a single Cu adatom at an A step (with a square microfacet) of Mg(0001) / r2SCAN+rVV10 (remark: the adatom is metastable, as it's lower once it enters or rearranges the surface) / distance to the nearest Mg atom (at the step's foot): 2.53 Å / magnitude of its Hirshfeld spin moment (at the step's foot): 0.00 μB